We ran PBEsol on Hf₃CoRu₂B₃ (space group #38) ((100) plane strained biaxially by +2%, remaining dimensions unchanged) (remark: doubtful) and found that its energy relative to the unstrained cell is 17.25 meV/atom. When Co3Fe (space group C2/m) (-1.2% biaxial strain in the (001) plane) is calculated with PBEsol (remark: doubtful), the energy relative to the unstrained cell is 3.453 meV/atom. When AlBN₂ (space group #160) (under biaxial strain of +2% in the (0001) plane) is calculated with PBEsol, the energy relative to the unstrained cell is 11.08 meV/atom and the mean in-plane stress, positive in tension is 10.64 GPa. When Mn₅CdSe (space group #123) (under biaxial strain of -1.6% in the (001) plane) is calculated with PET-OMat-S (machine-learned potential), the energy relative to the unstrained cell is 1.823 meV/atom and the mean in-plane stress, positive in tension is -1.133 GPa. When BaPbSn₂O₆ (space group #123) (+0.8% [110] uniaxial strain) is calculated with MACE-MPA-0 (machine-learned potential), the energy relative to the unstrained cell is 0.568 meV/atom and the uniaxial stress, positive in tension is 1.583 GPa. We ran PET-OMat-S+D3(BJ) (machine-learned potential) on ordered W₀.₂₅Mo₀.₇₅S₂ (space group #187) (-1.5% [112̄0] uniaxial strain) and found that its energy relative to the unstrained cell is 2.781 meV/atom and its uniaxial stress, positive in tension is -3.367 GPa. When ordered ZnS₀.₂Se₀.₆Te₀.₂ (space group #44) (under biaxial strain of +1.5% in the (001) plane) is calculated with PET-OMAD-S (machine-learned potential), the energy relative to the unstrained cell is 2.323 meV/atom and the mean in-plane stress, positive in tension is 1.082 GPa. We ran PBE+D3 on AlCu (space group #123) (under biaxial strain of +2.25% in the (001) plane) (remark: doubtful) and found that its energy relative to the unstrained cell is 4.270 meV/atom and its mean in-plane stress, positive in tension is 2.604 GPa.